formula	symmetry	system	functional	remark	result
Pb3TeZr5	P6_3/mcm, hexagonal	relaxed using the r2SCAN functional	PBEsol + Boltzmann transport with a constant mean free path	the same calculation in r2SCAN missed its lab check	effective carrier density derived from the magnitude of the averaged Hall coefficient at 295 K 1.68 ×10²² cm⁻³; Hall mobility at 295 K divided by the mean free path in nm 0.934 cm²/Vs
Fe_6 cluster on monolayer MoS2	-	best structure from the search, no reaction with the substrate	GGA-PBEsol	the same calculation in r2SCAN+rVV10 missed its lab check; rests on an intact structure that is metastable against reacting with the surface	energy required to detach a single atom from the cluster onto the bare surface as an isolated adatom 1.27 eV; dissociation energy into adsorbed 4-atom and 2-atom clusters 1.74 eV; dissociation energy into adsorbed 3-atom and 3-atom clusters 2.66 eV